DFT results

r2SCAN+rVV10 predicts that Br6NaReTl (space group P-31c) has an electron density of states mass of 5.1 m_e, an effective density of conduction states at 300 K of 2.9e+20 per cm³, a distance to the next conduction band of its spin of 0.00 eV, a hole mass of 2.7 m_e, a hole density of states mass of 3.4 m_e and an effective density of valence states at 300 K of 1.6e+20 per cm³.